We ran DFT (r2SCAN) on NaHgSbTe4 (space group I-4) (remark: doubtful) and found that its average ε∞ is 7.420 and its directionally averaged long-wavelength refractive index is 2.724.
We ran DFT (PBEsol) on PtNi3 (space group R-3m) (+3% shear strain between [1-100] and [0001]) (remark: without LO-TO splitting) and found that its top zone-centre optical mode is 295 cm-1.
When Ca2HgF6 (space group Immm) is calculated with DFT (PBEsol), the average ε∞ is 2.728 and the directionally averaged long-wavelength refractive index is 1.652.
We ran hybrid DFT (HSE06) on Na2LiAg3C6 (space group R32) (+0.75% uniaxial deformation along [11-20]) and found that its calculated minimum direct energy gap is 3.518 eV.
We ran hybrid DFT (HSE06) on ordered Sn0.125Ge0.25Si0.625 (space group Pmm2) ((100)-plane biaxial strain: -2.4%) and found that its calculated minimum direct energy gap is 0.462 eV.
We ran DFT (r2SCAN) on Mg2ZrCu4Ge (space group P4/mmm) and found that its volume is 15 Å^3/atom.
We ran DFT-LDA on RbAuS (space group Cmcm) and found that its calculated minimum direct energy gap is 1.958 eV.
When RuCuGa2 (space group P4/mmm) is calculated with DFT (r2SCAN), the calculated VBM–CBM gap is 0.0 eV.
When Sr2CaSbBrCl2 (space group P4/mmm) is calculated with hybrid DFT (HSE06) (remark: doubtful: it includes the strain energy of another functional's geometry), the mixing enthalpy with respect to P4/mmm Sr2CaSbBr3 and P4/mmm Sr2CaSbCl3 is 0.588 meV/atom.
We ran DFT (r2SCAN) on Sc2S3 (space group R-3) (remark: without LO-TO splitting) and found that its top zone-centre optical mode is 353 cm-1.
When Sr2Y2AgAuSe6 (space group Amm2) is calculated with hybrid DFT (HSE06), the volume is 26 Å^3/atom.
When SrSiAs2 (space group I-42d) is calculated with r²SCAN+D3(BJ) (remark: doubtful), the total (electronic + ionic) dielectric constant is 16.
When SrCdO2 (space group R-3m) is calculated with PBEsol+D3(BJ) (remark: doubtful), the hole effective mass mh* harmonically averaged over directions is 0.984 m_0.
We ran SevenNet-0 (machine-learned potential) on Sc2PbZrO6 (space group R3) and found that its volume is 13 Å^3/atom.
We ran DFT-LDA on La2Rh (space group R-3m) (remark: doubtful: it relaxed to a cell whose proportions differ from the given one's by over 8%) and found that its volume is 28 Å^3/atom.
We ran DFT-LDA on Ga2S2Se (space group Cc) (-2% biaxial strain in the (001) plane) and found that its calculated minimum direct energy gap is 1.522 eV.